Computed values

compound & symmetry & case & functional & remark & result \\
\hline
Na2CdGeS4 & I-4 & - & r²SCAN+rVV10 & - & shortest Ge–S bond length 2.22 angstrom; shortest Cd–S bond length 2.52 angstrom; shortest Na–S bond length 2.68 angstrom \\
La2ScTiO6 & P2_1/c, No. 14 & - & r²SCAN+U & - & modulus of rigidity 57.0 GPa; tensile modulus 154 GPa; Poisson ratio (ν) 0.35; theoretical density 5.98 g/cm³; B 166 GPa; universal anisotropy index A^U 1.3 \\
LaPdPtZn & R3m, No. 160 & - & r²SCAN & - & N(EF) with SOC 0.39 per eV per atom \\
Rb2Ca2AsP & P4mm, No. 99 & - & r²SCAN+rVV10 & - & shortest Ca–P bond length 2.89 angstrom; shortest Ca–As bond length 2.94 angstrom; shortest Rb–As bond length 3.43 angstrom; shortest Rb–P bond length 3.45 angstrom \\
Sr7Os4O19 & C2/m, No. 12 & - & r²SCAN & - & density of states at the Fermi level 0.28 per eV per atom \\
ScNiZnIn & F-43m, No. 216 & - & r²SCAN & - & Sc 3d orbital occupancy per atom 2.2; Sc 3d-band center vs. EF (occupied states) -1.94 eV; Ni 3d orbital occupancy per atom 9.0; Ni 3d-band center vs. EF (occupied states) -1.55 eV; Zn 3d orbital occupancy per atom 9.9; Zn 3d-band center vs. EF (occupied states) -7.85 eV \\
IrTeSe2 & P1, No. 1 & - & r²SCAN & - & elastic tensor component C24 1.6 GPa; elastic tensor component C25 1.3 GPa; elastic tensor component C26 13.7 GPa; elastic tensor component C34 -0.3 GPa; elastic tensor component C35 -0.3 GPa; elastic tensor component C36 -4.1 GPa \\
Zr5Ir2Bi2 & Cmce, No. 64 & - & r²SCAN & - & mean Bader basin volume V_Bader of Zr 15.4 Å³; mean Bader basin volume V_Bader of Ir 28.1 Å³; mean Bader basin volume V_Bader of Bi 37.0 Å³ \\
KCu2TeCl8 & P-1, No. 2 & - & r²SCAN+U+rVV10 & - & average net Bader charge per K atom 0.88 e; average net Bader charge per Cu atom 0.82 e; average net Bader charge per Te atom 1.83 e; average net Bader charge per Cl atom -0.54 e \\
Sc3ZnGa3Ge2 & P-62m, No. 189 & - & r²SCAN & - & modulus of rigidity 45.2 GPa; tensile modulus 116 GPa; Poisson ratio (ν) 0.29; theoretical density 5.83 g/cm³; B 91.5 GPa; universal anisotropy index A^U 0.06 \\
Cs3CeDy3Se8 & R-3m, No. 166 & - & HSE & 4f levels left out & computed E_gap 1.9 eV \\
Y2PdAg & P4/mmm, No. 123 & - & r²SCAN & - & intraband plasma frequency 5.77 eV; rms Fermi velocity ⟨v_F²⟩^(1/2) 6.31 ×10⁵ m/s; interconnect figure of merit ρλ 9.66 ×10⁻¹⁶ Ω m²; lowest plasma frequency ωp 5.69 eV; ωp,max 5.81 eV; electrical resistivity times electron mean free path (ρ·λ) for transport along the best axis 9.50 ×10⁻¹⁶ Ω m² \\
Ag3Al & I4/mmm, No. 139 & - & r²SCAN & - & imaginary part of the interband dielectric function at 3 eV 8.5; imaginary part of the interband dielectric function at 5 eV 3.9 \\
K4AgBr6 & P4/mnc, No. 128 & - & r²SCAN+rVV10 & - & energy separation to the next valence band of the same spin 0.00 eV \\
Sr5Ga2As & I4/mcm, No. 140 & - & r²SCAN & - & m(Ga) 0.07 μB; m(As) 0.06 μB \\
ErCdGa & P-62m, No. 189 & - & r²SCAN & - & unscreened free-electron (Drude) plasma energy 1.80 eV; smallest principal value of unscreened ħω_p 1.31 eV; lowest bulk plasmon energy 12.41 eV; solar absorptance αs (opaque) 43 %; T_vis of a 10 nm film 18 %; spectral width of the hyperbolic regime 0.00 eV \\
AgZnAl & Imm2 & - & r²SCAN & - & intraband plasma frequency 7.52 eV; rms Fermi velocity ⟨v_F²⟩^(1/2) 13.1 ×10⁵ m/s; interconnect figure of merit ρλ 11.8 ×10⁻¹⁶ Ω m²; lowest plasma frequency ωp 5.07 eV; ωp,max 8.52 eV; electrical resistivity times electron mean free path (ρ·λ) for transport along the best axis 9.48 ×10⁻¹⁶ Ω m² \\
InSn2Bi & I-42d, No. 122 & - & r²SCAN+rVV10 & - & optical reflectivity R at 450 nm 46 %; optical reflectivity R at 550 nm 45 %; optical reflectivity R at 633 nm 44 %; optical reflectivity R at 650 nm 43 % \\
ErCo2B2 & I4/mmm, No. 139 & - & r²SCAN & - & average net Bader charge per Er atom 1.70 e; average net Bader charge per Co atom -0.22 e; average net Bader charge per B atom -0.62 e \\
SrMg6Ge2 & P4/mmm & - & r²SCAN & - & strontium 4d density of states at the Fermi energy per eV per strontium atom 0.29; germanium 4s density of states at the Fermi energy per eV per germanium atom 0.051; germanium 4p density of states at the Fermi energy per eV per germanium atom 0.34 \\
Y4SnS2 & Cmcm, No. 63 & - & r²SCAN+rVV10 & - & intraband plasma frequency 2.31 eV; rms Fermi velocity ⟨v_F²⟩^(1/2) 2.59 ×10⁵ m/s; interconnect figure of merit ρλ 26.0 ×10⁻¹⁶ Ω m²; lowest plasma frequency ωp 1.81 eV; ωp,max 2.61 eV; electrical resistivity times electron mean free path (ρ·λ) for transport along the best axis 21.4 ×10⁻¹⁶ Ω m² \\
SrHf(PO4)2 & C2/m, No. 12 & - & r²SCAN & - & mean Bader basin volume V_Bader of Sr 18.1 Å³; mean Bader basin volume V_Bader of Hf 9.9 Å³; mean Bader basin volume V_Bader of P 2.8 Å³; mean Bader basin volume V_Bader of O 16.3 Å³ \\
Sr2GdBiO6 & P2_1/c, No. 14 & 155Gd Mössbauer effect & r²SCAN & - & Gd isomer shift relative to the SmPd3 source 0.45 mm/s; nuclear quadrupole coupling constant of gadolinium 1.42 mm/s; principal EFG component Vzz at the Gd site 3.22 ×10²¹ V/m²; Gd quadrupolar asymmetry parameter ηQ 0.66 \\
KUBr6 & C2/m & - & r²SCAN+rVV10 & - & in-plane effective electron mass m*e,∥ 7.4 m_0; conduction-band density-of-states effective mass 11 m_0; Nc at 300 K 9.1e+20 per cm³; E(next same-spin CB) − E(lowest CB) 0.00 eV; valence-band density-of-states effective mass 25 m_0; valence band effective density of states Nv at 300 K 3.1e+21 per cm³ \\